Computed values

* ZnCoTe2O6 (space group P21/c): rev-vdW-DF2 (remark: doubtful: it includes the strain energy of another functional's geometry) energy of mixing from CoTeO3 and ZnTeO3 in the Pnma structure 1.477 meV/atom